First-principles data

r²SCAN predicts that CoPd4Ga3 (Pbam, no. 55) has a bulk modulus K of 158 GPa.

r2SCAN+rVV10 gives InAl3Bi4 (P-43m, no. 215) a bulk modulus K of 44 GPa.

r²SCAN gives MgMo2O7 (P21/c) a bulk modulus K of 33 GPa.

r2SCAN+U predicts that CuCoO2 (P63/mmc) has a bulk modulus K of 201 GPa.